Simulation summary

1. NiCu2Sn2Sb2 (Cm): PBEsol DOS within ~0.4 eV of EF 0.417 states/eV per atom
2. ZrAgZnSn (Pmmm), Sc replacing Zr, 1 of 8 replaced: HSE06 DOS within ~0.4 eV of EF 0.288 states/eV per atom
3. Hg2As3Br (C2/c), Ga replacing Hg, 1 of 12 replaced: HSE06 calculated largest eigenvalue gap in the neighborhood of the Fermi level 1.373 eV, calculated highest occupied to lowest unoccupied eigenvalue gap 0.000 eV
4. Heusler YAu2In (Fm-3m): SevenNet-l3i5 (machine-learned potential) ΔEf -0.71 eV atom⁻¹